- BaLuF5 in P4/nbm, gap: HSE06, wavelength: 589, thickness: 500: r2SCAN with independent particles and HSE06's gap, at long wavelengths independent-particle refractive index in the long-wavelength limit 1.59, long-wavelength birefringence in the independent-particle approximation 0.017
- AgAuCd₂ intermetallic in No. 225: r²SCAN formation energy per atom -0.16 eV atom⁻¹